First-principles data

formula & space group & system & theory & remark & result \\
\hline
AgAuF$_{6}$Pd & P4$_{2}$nm, tetragonal & CB electrons & HSE06+SOC & - & thermopower at 300 K for a doping level of 1e+18 cm⁻³ -589 uV/K; thermopower at 300 K for a doping level of 1e+19 cm⁻³ -393 uV/K; thermopower at 300 K for a doping level of 1e+20 cm⁻³ -213 uV/K; thermopower at 300 K for a doping level of 1e+21 cm⁻³ -64 uV/K \\
AuFO & R$\bar{3}$, rhombohedral & free holes & r²SCAN+SOC & The holes are so heavy that they may hop rather than move in bands, which the calculation assumes & thermopower at 900 K for a doping level of 1e+18 cm⁻³ 816 uV/K; thermopower at 900 K for a doping level of 1e+19 cm⁻³ 619 uV/K; thermopower at 900 K for a doping level of 1e+20 cm⁻³ 421 uV/K; thermopower at 900 K for a doping level of 1e+21 cm⁻³ 221 uV/K \\